DFT results

(001)-oriented C2FeY2 surface (space group C2/m), 16.9 Å film / HSE12s (remark: doubtful: it includes the strain energy of another functional's geometry) / surface energy γ: 1.95 J/m^2
(10-10)-oriented AlSiY surface (space group P-62m), 18.1 Å film / LDA (remark: doubtful: it includes the strain energy of another functional's geometry) / surface energy γ: 1.44 J/m^2
(11-20)-oriented Au6GeSr surface (space group R-3m), 10.3 Å film / PBEsol / surface energy γ: 0.92 J/m^2
(11-20)-oriented GaTiZn surface (space group P63/mmc), 6.3 Å film / PET-MAD-S 1.6 (machine-learned potential) / surface energy γ: 1.56 J/m^2
(110)-oriented AlCoCuTa surface (space group P4mm), 9.9 Å film / PBEsol / surface energy γ: 2.12 J/m^2
(110)-oriented Ag2F5Zn surface (space group Cmcm), 8.0 Å film / SOGGA (remark: doubtful: it includes the strain energy of another functional's geometry) / surface energy γ: 0.21 J/m^2
(101)-oriented BaGd2O5Pd surface (space group P4/mbm), 4.4 Å film / PBEsol / surface energy γ: 1.19 J/m^2
PbSn2Te3 (space group Immm), (100) surface, 9.0 Å film / r²SCAN+rVV10+SOC (remark: doubtful: it includes the strain energy of another functional's geometry) / surface energy γ: 0.34 J/m^2
(100)-oriented ordered In0.8Ga0.2As0.2Sb0.8 surface (space group I-4m2), 4.5 Å film / SevenNet-l3i5 (machine-learned potential) / surface energy γ: 0.30 J/m^2
SrZnGa2 (space group Cmcm), (110) surface, 8.5 Å film / r²SCAN / surface energy γ: 0.75 J/m^2
Ir3Zn (space group I4/mmm), (100) surface, 7.6 Å film / vdW-DF (remark: doubtful: it includes the strain energy of another functional's geometry) / surface energy γ: 2.42 J/m^2
Ga-III (space group I4/mmm), (100) surface, 11.2 Å film / r²SCAN / surface energy γ: 0.52 J/m^2 [measured: Ga (Cmce): mean surface energy = 0.77 J/m² (293 K)]
(010)-oriented ordered CdS0.6Se0.4 surface (space group Cm), 8.4 Å film / r²SCAN / surface energy γ: 0.40 J/m^2
(100)-oriented AsSc5Se4 surface (space group Immm), 7.6 Å film / rev-vdW-DF2 (remark: doubtful: it includes the strain energy of another functional's geometry) / surface energy γ: 1.12 J/m^2
(100)-oriented CaPd2Sn surface (space group Pna21), 3.7 Å film / HSE06 (remark: doubtful: it includes the strain energy of another functional's geometry) / surface energy γ: 1.00 J/m^2
W6Ag (space group R-3), (10-10) surface, 10.3 Å film / optB88-vdW (remark: doubtful: it includes the strain energy of another functional's geometry) / surface energy γ: 2.75 J/m^2
(110)-oriented Ir3Pt surface (space group P4/mmm), 9.6 Å film / r²SCAN / surface energy γ: 2.85 J/m^2
(001)-oriented CuMo5Nb6 surface (space group Immm), 13.5 Å film / r²SCAN / surface energy γ: 2.82 J/m^2
(110)-oriented BaGeMg surface (space group P213), 5.1 Å film / r²SCAN / surface energy γ: 0.57 J/m^2
(100)-oriented Cu2MnPt surface (space group I4/mmm), 3.7 Å film / r²SCAN+rVV10 (remark: doubtful: it includes the strain energy of another functional's geometry) / surface energy γ: 2.04 J/m^2
(100)-oriented Ge3SiTiW surface (space group C2), 4.2 Å film / HSE06 (remark: doubtful: it includes the strain energy of another functional's geometry) / surface energy γ: 1.22 J/m^2
KBrF6 (potassium hexafluorobromate(V)) (space group R-3m), (11-20) surface, 7.7 Å film / r²SCAN / surface energy γ: 0.08 J/m^2
TiNb2V (space group F-43m), (110) surface, 9.0 Å film / BEEF-vdW (remark: doubtful: it includes the strain energy of another functional's geometry) / surface energy γ: 2.07 J/m^2
(10-10)-oriented Ca2Pd6Sb3 surface (space group P-62m), 19.7 Å film / PET-OMat-S (machine-learned potential) / surface energy γ: 0.53 J/m^2
WB2 (tungsten diboride) (space group R-3m), (11-20) surface, 6.0 Å film / r²SCAN / surface energy γ: 2.99 J/m^2
(010)-oriented BiInS2 surface (space group C2/m), 3.7 Å film / r²SCAN / surface energy γ: 0.29 J/m^2
(110)-oriented NiRu4Zr5 surface (space group P4/mmm), 9.1 Å film / HSE06 (remark: doubtful: it includes the strain energy of another functional's geometry) / surface energy γ: 2.14 J/m^2
(11-20)-oriented As2AuCs3K2 surface (space group R-3m), 6.0 Å film / r²SCAN / surface energy γ: 0.23 J/m^2
(001)-oriented InNiO3 surface (space group Pnma), 10.2 Å film / PET-OMat-S (machine-learned potential) / surface energy γ: 1.21 J/m^2
TiRu6Si5 (space group Cmmm), (010) surface, 18.7 Å film / PBEsol / surface energy γ: 1.84 J/m^2
ScSb (scandium monoantimonide) (space group P63/mmc), (11-20) surface, 8.2 Å film / r²SCAN / surface energy γ: 1.02 J/m^2
(100)-oriented IrMo3Pt2 surface (space group P2/m), 14.6 Å film / PBEsol / surface energy γ: 2.70 J/m^2